First-principles data

formula & space group & case & theory & remark & result \\
\hline
gas-phase dissociative ionization e⁻ + ZnMe(CF3) → Zn(CF3)⁺ + CH3 + 2 e⁻ & - & - & CCSD(T)//ωB97X-D3(BJ) & not checked against measurements & thermochemical threshold E$_{th}$(0 K) 11.48 eV \\
diffusion of S along the fcc Ag Σ5 (310)[001] symmetric tilt GB & - & - & r2SCAN & this method missed its lab check & activation enthalpy of diffusion in the [001] direction, including any defect formation enthalpy 0.41 eV \\
gaseous AlH(PH3)⁻ & - & doublet, anion of: hydrido(phosphine)aluminium & ωB97X-D3(BJ) & - & stockholder (Hirshfeld) charge on Al -0.60 e; Hirshfeld charge of the lone H atom attached to the central Al atom -0.26 e; net Hirshfeld charge of the phosphine fragment -0.14 e; Al Hirshfeld spin population 0.66; Hirshfeld atomic spin population of the lone hydrogen atom on the central aluminum 0.03; phosphine ligand Hirshfeld spin population 0.31 \\
clean CoSi$_2$(111) surface with Si–Co–Si trilayer termination & - & surface Si atom (bonded to 3 Co and 3 Si, and to N of the adsorbate; level with the adsorbate-free surface's top heavy atom) beside intact adsorbed HNEt2, adsorbed at a surface density of 0.91 × 10¹⁴ per cm² & RPBE ΔSCF on r2SCAN+rVV10 geometries & its lab check passed, but had no case like this & binding energy E$_b$ of the silicon 2p3/2 level with respect to the Fermi energy after calibration to one experimental line 99.53 eV; Si 2p3/2 CLS relative to the substrate component 0.03 eV \\
TiSi & Pnma, no. 62 & freestanding 0.91-nm-thick (010)-oriented thin film, number of atomic layers N = 5 & r2SCAN & - & Fermi-level DOS per atom 0.286 states/(eV atom) \\
Ru(CO) on Ru(0001) with 9.8 preadsorbed O atoms per nm² & - & 1.02 nm² surface supercell & rev-vdW-DF2 & - & net Bader charge of the adsorbate 0.33 e; adsorption-induced work function change -0.39 eV; highest harmonic vibrational frequency of the adsorbate 1960 cm⁻¹ \\
gas-phase reaction Al(CH3CH(CH3)O)Cl2 → Al(CH3CH(CH3)O)Cl + Cl & - & - & a collision-limit estimate on ωB97M-V//PBE0-D3(BJ) with Lindemann falloff & not checked against measurements & log10 of an upper bound on the rate constant in s⁻¹ at 300 °C, in 100 Pa of N$_2$ -28.3 \\
12-formula-unit anatase TiO$_2$ cell containing 2 Dy_Ti and 1 oxygen vacancy (V_O) & - & most stable arrangement identified, P1 cell fully relaxed at 0 GPa & r2SCAN+rVV10 & not checked against measurements; the anatase cell is partly reconstructed; 4f levels left out & normalized projection of the VBM onto O atoms 0.93; normalised weight w_Ti at the conduction band edge 0.90; normalised weight w_O at the conduction band edge 0.09 \\